1. a-InGaZnO4 (low density, 5.24 g/cc), O atom (bonded to 2 In and 2 Zn; 3.77 Å from the defect) at interstitial H (charge -1; as a hydroxyl; nearest metals Ga at 2.4 Å, Zn at 2.5 Å, Ga at 3.1 Å, Ga at 3.6 Å and Zn at 3.6 Å): r2SCAN (remark: not checked against measurements; a learned potential made the glass; it may ionize in a larger cell; metals trap two of the electrons, and in HSE06 such forms are almost never as stable as charge +1; includes a lasting rearrangement of the glass; without the cell's charged background, about 0.2 eV higher per unit of positive charge; with the core hole its sign may differ) initial-state O 1s core-level binding energy shift relative to the O average in the defect-free film -0.25 eV, initial-state ΔBE(O 1s) vs. the same atom without the defect -0.43 eV